Calculated properties

Q: What does r2SCAN+rVV10 give for rutile TiO2 with 2 Sc for Ti and 2 Ta for Ti in 8 formula units (lowest arrangement found, stress-free, space group Imma, the ideal rutile cell's axes a ≤ b) (remark: not checked against measurements; functionals disagree on whether it's polar; undoped rutile TiO2 comes out much too soft; includes local shifts around the defects)?
A: The ionic polarization P_ion (nominal charges) is 0.0 μC/cm2.

Task: estimate the LDA result for perovskite CaTiO3 with 2 La for Ca and 2 Ga for Ti in 8 formula units (one quasi-random cell, stress-free, space group Pm, pseudocubic axes a ≤ b ≤ c) (remark: not checked against measurements; the perovskite cell's tilts and polarity may come from its cation order; the cell is polar, so this may be a frozen ferroelectric's response; includes local shifts around the defects).
Answer: ionic polarization P_ion (nominal charges) 1.1 μC/cm2

Q: What does LDA give for rutile-phase TiO2 ((101) film clamped to the lattice of SnO2, space group Pc, the ideal rutile cell's axes) (remark: not checked against measurements; the cell is polar, so this may be a frozen ferroelectric's response; undoped rutile TiO2 comes out much too soft)?
A: The ionic polarization P_ion (nominal charges) is 31.7 μC/cm2.

Q: What does PBEsol give for perovskite-type SrHfO3 in which niobium replaces 1 of the hafnium atoms and nitrogen replaces 1 of the oxygen atoms in 8 formula units (lowest arrangement found, stress-free, space group P1, pseudocubic axes a ≤ b ≤ c) (remark: not checked against measurements; the cell is polar, so this may be a frozen ferroelectric's response; includes local shifts around the defects)?
A: The ionic polarization P_ion (nominal charges) is 4.4 μC/cm2.

Q: What does PBEsol give for perovskite SrTiO3 with 6 Sr replaced by Ca in a supercell of 8 formula units (one quasi-random cell, stress-free, space group P42mc, pseudocubic axes a ≤ b ≤ c) (remark: not checked against measurements; the perovskite cell's tilts and polarity may come from its cation order; the cell is polar, so this may be a frozen ferroelectric's response; omits the quantum motion that keeps real SrTiO3 non-polar; includes local shifts around the defects)?
A: The ionic polarization P_ion (nominal charges) is 25.4 μC/cm2.

Q: What does PBEsol give for rutile TiO2 codoped with 1 In_Ti and 1 Sb_Ti per 8 f.u. (lowest arrangement found, stress-free, space group Cm, the ideal rutile cell's axes a ≤ b) (remark: not checked against measurements; the cell is polar, so this may be a frozen ferroelectric's response; undoped rutile TiO2 comes out much too soft; includes local shifts around the defects)?
A: The ionic polarization P_ion (nominal charges) is 15.3 μC/cm2.

Q: What does PBEsol give for BaTiO3 (perovskite) ((111) film at +2% biaxial strain, space group Cm, pseudocubic axes a ≤ b ≤ c) (remark: not checked against measurements; the cell is polar, so this may be a frozen ferroelectric's response)?
A: The ionic polarization P_ion (nominal charges) is 29.1 μC/cm2.

Task: estimate the r2SCAN+rVV10 result for oxygen-deficient Y-doped rutile TiO2 (2 Ti-site Y and 1 O vacancy in 8 f.u.) (lowest arrangement found, (101) film clamped to the lattice of IrO2, space group P1, the ideal rutile cell's axes) (remark: not checked against measurements; the rutile cell is partly reconstructed; the cell is polar, so this may be a frozen ferroelectric's response; undoped rutile TiO2 comes out much too soft; includes local shifts around the defects).
Answer: ionic polarization P_ion (nominal charges) 30.1 μC/cm2

Q: What does LDA give for a perovskite SrTiO3 supercell of 8 formula units with 1 Ti replaced by Mg and 1 O removed (lowest arrangement found, stress-free, space group Pm, pseudocubic axes a ≤ b ≤ c) (remark: not checked against measurements; the cell is polar, so this may be a frozen ferroelectric's response; omits the quantum motion that keeps real SrTiO3 non-polar; includes local shifts around the defects)?
A: The ionic polarization P_ion (nominal charges) is 4.1 μC/cm2.

Task: estimate the r2SCAN+rVV10 result for a (111)-oriented SrTiO3/CaZrO3 perovskite superlattice (2 and 2 cation planes in turn, stress-free, space group R3, pseudocubic axes a ≤ b ≤ c) (remark: not checked against measurements; the cell is polar, so this may be a frozen ferroelectric's response; omits the quantum motion that keeps real SrTiO3 non-polar).
Answer: ionic polarization P_ion (nominal charges) 30.2 μC/cm2

Task: estimate the PBEsol result for SrTiO3 (perovskite) ((110) film clamped to the lattice of SrMoO3, space group P1, pseudocubic axes a ≤ b) (remark: not checked against measurements; the cell is polar, so this may be a frozen ferroelectric's response; omits the quantum motion that keeps real SrTiO3 non-polar).
Answer: ionic polarization P_ion (nominal charges) 20.8 μC/cm2

Q: What does r2SCAN+rVV10 give for perovskite SrTiO3 with 1 Ti replaced by Hf in a supercell of 4 formula units ((111) film at +2% biaxial strain, space group P1, pseudocubic axes a ≤ b ≤ c) (remark: not checked against measurements; for one orientation of the dopants; the cell is polar, so this may be a frozen ferroelectric's response; omits the quantum motion that keeps real SrTiO3 non-polar; includes local shifts around the defects)?
A: The ionic polarization P_ion (nominal charges) is 15.4 μC/cm2.

Task: estimate the PBEsol result for perovskite SrTiO3 with 4 Sr replaced by Ba in a supercell of 8 formula units (one quasi-random cell, (001) film at 0% biaxial strain, space group Cc, pseudocubic axes a ≤ b) (remark: not checked against measurements; for one orientation of the dopants; the cell is polar, so this may be a frozen ferroelectric's response; omits the quantum motion that keeps real SrTiO3 non-polar; includes local shifts around the defects).
Answer: ionic polarization P_ion (nominal charges) 18.9 μC/cm2

Task: estimate the r2SCAN+rVV10 result for perovskite SrTiO3 with 5 Ti replaced by Zr in a supercell of 8 formula units (one quasi-random cell, stress-free, space group P1, pseudocubic axes a ≤ b ≤ c) (remark: not checked against measurements; the cell is polar, so this may be a frozen ferroelectric's response; omits the quantum motion that keeps real SrTiO3 non-polar; includes local shifts around the defects).
Answer: ionic polarization P_ion (nominal charges) 8.6 μC/cm2

Task: estimate the r2SCAN+rVV10 result for perovskite CaTiO3 with 5 Ti replaced by Zr in a supercell of 8 formula units (one quasi-random cell, stress-free, space group P1, pseudocubic axes a ≤ b ≤ c) (remark: not checked against measurements; the cell is polar, so this may be a frozen ferroelectric's response; includes local shifts around the defects).
Answer: ionic polarization P_ion (nominal charges) 6.2 μC/cm2

Q: What does LDA give for rutile-type TiO2 with 3 Zr substituted for Ti per 8 formula units (one quasi-random cell, stress-free, space group Cm, the ideal rutile cell's axes a ≤ b) (remark: not checked against measurements; the cell is polar, so this may be a frozen ferroelectric's response; undoped rutile TiO2 comes out much too soft; includes local shifts around the defects)?
A: The ionic polarization P_ion (nominal charges) is 10.3 μC/cm2.